Calculated properties

formula  symmetry  theory  remark  m_e* [m_e]
magnesium titanium tin oxide (Mg2Ti3SnO10)  Cm, monoclinic  PBE  doubtful  2.68